{"formula": "copper sesquioxide", "sg": "R-3c, #167", "xc": "DFT-HSE06", "calculated smallest direct gap [eV]": 2.24, "crystal density [g/cm3]": 6.24, "decomposition energy (negative if stable) [meV per atom]": 316}